Bi2HgO4 (C2/m) was studied in r2SCAN+D4, where its magnetic moment equals 0.0 Bohr magnetons per atom.

Within r2SCAN+rVV10, GaAl2Sb3 (Cc) is found to have a magnetic moment of 0.0 Bohr magnetons per atom.

CsTlTe (P21/m) was studied in r²SCAN, where its magnetic moment equals 0.0 Bohr magnetons per atom.

Within r²SCAN, Na4Li3Ag2Mg3Te8 (P3m1) is found to have a magnetic moment of 0.0 Bohr magnetons per atom.